First-principles data

crystal; space group; system; method; result
CoGaGeO5; P21/c; -; r2SCAN+U; formation energy -1.75 eV/atom
ZrTi2Ni3As; Pmm2; -; r2SCAN meta-GGA; "density 7.39 g/cm³; energy above competing phases 42 meV/atom; cohesive energy 5.25 eV/atom; states at Fermi level 0.33 per eV per atom"
V6ZnSn; Pmma; ISPIN = 1; r2SCAN meta-GGA; formation energy -0.04 eV/atom
TaNb4Fe4P4; I4/m; (120) surface; r2SCAN meta-GGA; work function 3.92 eV